Formula  Space group  Case  Theory  Calculated energy band gap [eV]  experiment
MnCl3  C2/c  -  HSE  0.58  -
LaMoSbO6  P-421m  -  HSE  4.12  -
tellurium(IV) oxide  Pna21  -  DD-r2SCANH with spin-orbit coupling  5.46  TeO2 (α, P41212): optical gap 3.75 eV
SeO2  P41212  -  HSE  3.87  -
RbTlBi2S4  R-3m  -  G0W0 with spin-orbit coupling  1.04  -
MgPtGe  Pnma  NSP calculation  r²SCAN  0.00  -
LiSbP2Se6  R-3  -  G0W0 with spin-orbit coupling  2.20  -
BaSn2Bi2Sb2  R-3m  -  HSE  0.00  -
matlockite-type strontium fluoride iodide  -  -  rev-vdW-DF2  4.30  -
NaVO2(OH)2  Pc  -  GW (G0W0@r2SCAN)  5.70  -
KNa(N3)2  P4/nbm  -  r²SCAN  4.34  -
strontium monoxide  P63/mmc  -  HSE  4.68  SrO (Fm-3m): band gap 5.8 eV